Q: What does r²SCAN give for orthorhombic Au<sub>2</sub>Pd<sub>3</sub>Fe (Cmmm)?
A: The 3d orbital population per Fe atom (occupied states) is 6.3, the occupied Fe 3d band center relative to the Fermi level is -4.04 eV, the 4d orbital population per Pd atom (occupied states) is 9.4, the occupied Pd 4d band center relative to the Fermi level is -2.75 eV, the 5d orbital population per Au atom (occupied states) is 9.7 and the occupied Au 5d band center relative to the Fermi level is -4.18 eV.

Q: What does r²SCAN give for orthorhombic Rh<sub>2</sub>Mn<sub>4</sub>As<sub>3</sub> (Amm2)?
A: The 4p orbital population per As atom (occupied states) is 4.0 and the occupied As 4p band center relative to the Fermi level is -4.72 eV.

Task: estimate the r²SCAN result for trigonal Zr<sub>2</sub>ScBa<sub>3</sub>O<sub>9</sub> (P-3m1).
Answer: 2p orbital population per O atom (occupied states) 5.1 and occupied O 2p band center relative to the Fermi level -1.54 eV

Task: estimate the r²SCAN result for Cs3PO3S (P21/m).
Answer: 5p orbital population per Cs atom (occupied states) 5.9, band center ε_5p − E<sub>VBM</sub> of occupied Cs states -7.53 eV, 3p orbital population per P atom (occupied states) 1.5, band center ε_3p − E<sub>VBM</sub> of occupied P states -5.61 eV, 2p orbital population per O atom (occupied states) 5.1 and band center ε_2p − E<sub>VBM</sub> of occupied O states -2.54 eV

Q: What does r2SCAN+U give for orthorhombic Ti<sub>2</sub>CeNaO<sub>6</sub> (Pmn2<sub>1</sub>)?
A: The 2p orbital population per O atom (occupied states) is 4.9 and the band center ε_2p − E<sub>VBM</sub> of occupied O states is -4.16 eV.

Task: estimate the r2SCAN+U result for SrFe(AsO<sub>4</sub>)<sub>2</sub> (C2/m, No. 12).
Answer: 3d orbital population per Fe atom (occupied states) 5.6, band center ε_3d − E<sub>VBM</sub> of occupied Fe states -5.69 eV, 4s orbital population per As atom (occupied states) 0.5, band center ε_4s − E<sub>VBM</sub> of occupied As states -8.46 eV, 4p orbital population per As atom (occupied states) 1.2 and band center ε_4p − E<sub>VBM</sub> of occupied As states -4.54 eV

Q: What does r2SCAN+U give for monoclinic Na<sub>2</sub>CoV<sub>2</sub>O<sub>4</sub>F<sub>6</sub>·2H<sub>2</sub>O (P2<sub>1</sub>/c)?
A: The 3d orbital population per Co atom (occupied states) is 7.1, the band center ε_3d − E<sub>VBM</sub> of occupied Co states is -2.40 eV, the 3d orbital population per V atom (occupied states) is 2.8, the band center ε_3d − E<sub>VBM</sub> of occupied V states is -4.09 eV, the 2p orbital population per O atom (occupied states) is 4.8 and the band center ε_2p − E<sub>VBM</sub> of occupied O states is -3.39 eV.

Q: What does r²SCAN give for Dy<sub>3</sub>InN (Pm-3m, No. 221)?
A: The 5d orbital population per Dy atom (occupied states) is 1.9, the occupied Dy 5d band center relative to the Fermi level is -2.40 eV, the 5s orbital population per In atom (occupied states) is 1.1, the occupied In 5s band center relative to the Fermi level is -6.05 eV, the 5p orbital population per In atom (occupied states) is 2.5 and the occupied In 5p band center relative to the Fermi level is -1.89 eV.

Task: estimate the r²SCAN result for orthorhombic WIn<sub>2</sub>CeO<sub>8</sub> (Cmmm).
Answer: 5p orbital population per In atom (occupied states) 0.7, band center ε_5p − E<sub>VBM</sub> of occupied In states -3.40 eV, 5d orbital population per W atom (occupied states) 3.0, band center ε_5d − E<sub>VBM</sub> of occupied W states -4.31 eV, 2p orbital population per O atom (occupied states) 4.8 and band center ε_2p − E<sub>VBM</sub> of occupied O states -2.32 eV

Q: What does r2SCAN+rVV10 give for Sr4OCl6 (P63mc)?
A: The 2p orbital population per O atom (occupied states) is 5.4, the band center ε_2p − E<sub>VBM</sub> of occupied O states is -0.17 eV, the 3p orbital population per Cl atom (occupied states) is 5.8 and the band center ε_3p − E<sub>VBM</sub> of occupied Cl states is -2.07 eV.

Q: What does r2SCAN+rVV10 give for rhombohedral InLa<sub>3</sub>Tl<sub>4</sub>S<sub>8</sub> (R-3m)?
A: The 5s orbital population per In atom (occupied states) is 0.9, the band center ε_5s − E<sub>VBM</sub> of occupied In states is -5.99 eV, the 5p orbital population per In atom (occupied states) is 1.5, the 3p orbital population per S atom (occupied states) is 4.7 and the band center ε_3p − E<sub>VBM</sub> of occupied S states is -2.18 eV.

Q: What does r²SCAN give for orthorhombic Ni<sub>5</sub>Ca (Imma)?
A: The 3d orbital population per Ni atom (occupied states) is 8.9 and the occupied Ni 3d band center relative to the Fermi level is -1.90 eV.

Task: estimate the r²SCAN result for Rh3CuIn4 (I4/mmm).
Answer: 5p orbital population per In atom (occupied states) 2.1 and occupied In 5p band center relative to the Fermi level -4.12 eV

Q: What does r²SCAN give for triclinic Ti<sub>13</sub>Se<sub>24</sub> (P-1)?
A: The 3d orbital population per Ti atom (occupied states) is 2.7, the occupied Ti 3d band center relative to the Fermi level is -3.06 eV, the 4p orbital population per Se atom (occupied states) is 4.5 and the occupied Se 4p band center relative to the Fermi level is -3.28 eV.

Q: What does r²SCAN give for monoclinic Ti<sub>2</sub>PuLi<sub>3</sub>Se<sub>6</sub> (C2/m)?
A: The 6d orbital population per Pu atom (occupied states) is 2.2, the 5f orbital population per Pu atom (occupied states) is 5.4, the occupied Pu 5f band center relative to the Fermi level is -0.94 eV, the 3d orbital population per Ti atom (occupied states) is 2.6, the occupied Ti 3d band center relative to the Fermi level is -2.38 eV and the 4p orbital population per Se atom (occupied states) is 4.8.

Task: estimate the r²SCAN result for tetragonal Rh<sub>2</sub>MgLa (P4/mmm).
Answer: 5d orbital population per La atom (occupied states) 2.5, occupied La 5d band center relative to the Fermi level -2.61 eV, 4f orbital population per La atom (occupied states) 0.3, occupied La 4f band center relative to the Fermi level -1.74 eV, 4d orbital population per Rh atom (occupied states) 8.5 and occupied Rh 4d band center relative to the Fermi level -1.96 eV

Q: What does r²SCAN give for tetragonal TlRb<sub>3</sub>F<sub>6</sub> (I4/mmm)?
A: The 2p orbital population per F atom (occupied states) is 5.7 and the band center ε_2p − E<sub>VBM</sub> of occupied F states is -1.68 eV.

Task: estimate the r²SCAN result for monoclinic Zn<sub>2</sub>Ni<sub>3</sub>La<sub>2</sub> (C2/m).
Answer: 3d orbital population per Zn atom (occupied states) 9.9 and occupied Zn 3d band center relative to the Fermi level -7.45 eV

Task: estimate the r²SCAN result for tetragonal CuNi<sub>2</sub>Mn (I-4m2).
Answer: 3d orbital population per Mn atom (occupied states) 5.6, occupied Mn 3d band center relative to the Fermi level -2.92 eV, 3d orbital population per Ni atom (occupied states) 8.9, occupied Ni 3d band center relative to the Fermi level -1.77 eV, 3d orbital population per Cu atom (occupied states) 9.7 and occupied Cu 3d band center relative to the Fermi level -3.18 eV

Q: What does r2SCAN+rVV10 give for monoclinic CeTl<sub>2</sub>Br<sub>2</sub>Cl<sub>4</sub> (C2/m)?
A: The 6s orbital population per Tl atom (occupied states) is 2.0, the band center ε_6s − E<sub>VBM</sub> of occupied Tl states is -2.89 eV, the 6p orbital population per Tl atom (occupied states) is 0.7, the 5d orbital population per Ce atom (occupied states) is 2.0, the 4f orbital population per Ce atom (occupied states) is 1.0 and the band center ε_4f − E<sub>VBM</sub> of occupied Ce states is -0.91 eV.

Task: estimate the r2SCAN+rVV10 result for orthorhombic lithium borohydride monoammoniate (Pnma).
Answer: 2p orbital population per B atom (occupied states) 2.9, band center ε_2p − E<sub>VBM</sub> of occupied B states -0.96 eV, 2p orbital population per N atom (occupied states) 4.4, band center ε_2p − E<sub>VBM</sub> of occupied N states -3.21 eV, 1s orbital population per H atom (occupied states) 0.8 and band center ε_1s − E<sub>VBM</sub> of occupied H states -2.89 eV

Task: estimate the r2SCAN+rVV10 result for monoclinic Lu<sub>2</sub>YbPo<sub>4</sub> (P2/m).
Answer: 5d orbital population per Yb atom (occupied states) 1.7, occupied Yb 5d band center relative to the Fermi level -5.05 eV, 4f orbital population per Yb atom (occupied states) 13.9, occupied Yb 4f band center relative to the Fermi level -0.15 eV, 5d orbital population per Lu atom (occupied states) 1.9 and occupied Lu 5d band center relative to the Fermi level -3.53 eV

Task: estimate the r²SCAN result for tetragonal SnZn<sub>4</sub>La<sub>2</sub>Ge<sub>3</sub> (P-4m2).
Answer: 5d orbital population per La atom (occupied states) 2.2, occupied La 5d band center relative to the Fermi level -3.29 eV, 4f orbital population per La atom (occupied states) 0.2, occupied La 4f band center relative to the Fermi level -1.66 eV, 3d orbital population per Zn atom (occupied states) 9.9 and occupied Zn 3d band center relative to the Fermi level -8.23 eV

Task: estimate the r2SCAN+rVV10 result for triclinic C<sub>40</sub>H<sub>32</sub>N<sub>2</sub>O<sub>4</sub> (P-1).
Answer: 2p orbital population per C atom (occupied states) 2.8, band center ε_2p − E<sub>VBM</sub> of occupied C states -4.31 eV, 1s orbital population per H atom (occupied states) 0.7, band center ε_1s − E<sub>VBM</sub> of occupied H states -5.48 eV, 2p orbital population per O atom (occupied states) 4.7 and band center ε_2p − E<sub>VBM</sub> of occupied O states -3.29 eV